Calculated properties

[PET-OMat-S (machine-learned potential)] Al3Mn4Si [P4/mmm]: VRH shear modulus G = 57.61 GPa, Young's modulus (Voigt–Reuss–Hill average) = 153.7 GPa, C11 = 185.0 GPa, C12 = 145.9 GPa, C13 = 138.0 GPa, C33 = 174.9 GPa